Within DFT-HSE06, a Sr_Hf-Ba_Hf pair in monoclinic HfO2 (in its lowest form at each charge) (remark: the pair may not be bound; its two charges lie on unlike sites or axes; not checked against measurements) is found to have a (-2/-4) charge transition level above the VBM at -1.5% hydrostatic volume change of 2.162 eV, a (-2/-4) charge transition level above the VBM at +1.5% hydrostatic volume change of 2.319 eV, a defect level E(-2/-4) − E_v, (001) biaxial strain of -2% of 2.468 eV, a defect level E(-2/-4) − E_v, (001) biaxial strain of +2% of 2.148 eV, a Fermi level above E_V at which the stable charge state changes between -2 and -4, at -1% strain under uniaxial stress along [100] of 2.207 eV and a Fermi level above E_V at which the stable charge state changes between -2 and -4, at +1% strain under uniaxial stress along [100] of 2.291 eV.